Simulation summary

AgIn₂PSe₂ (I4̄m2, No. 119), bismuth dopant on a selenium site (Bi_Se), site fraction 1/10 / GGA-PBEsol / net spin magnetic moment per cell 0.926 μB / largest on-site spin moment 0.214 μB
YMn₂Al₂C (P4/mmm, No. 123), neutral vacant aluminum site (Va_Al), periodic cell with 24 atoms / HSE06 hybrid DFT / density of states N(E) averaged over approximately EF ± 0.4 eV 0.288 states/eV per atom / spin polarization near EF 9.37 % / net spin magnetic moment per cell 22.71 μB / largest on-site spin moment 3.095 μB
magnesium tetraboride(001) surface (Pnma, No. 62), 7.4-Å-thick slab / SCAN+rVV10 / electron affinity 3.72 eV
Pd5S2 (P-1) / MS-B86bl / density of states N(E) averaged over approximately EF ± 0.4 eV 0.580 states/eV per atom